Computed values

HSE12s gives Cr2Os in Fd-3m, cubic a calculated energy band gap of 0.00 eV.
PBEsol gives Ta2Ag9Ni in P4/mmm, tetragonal (in the Ta2Pt9Ni lattice) a bulk modulus of 228 GPa.
LDA predicts that Co2Pd2Ni in I4mm has a net magnetization of 0.88 μB per atom.
SevenNet-l3i5 (machine-learned potential) gives Zr4NbC5 in I4/m a bulk modulus of 232 GPa.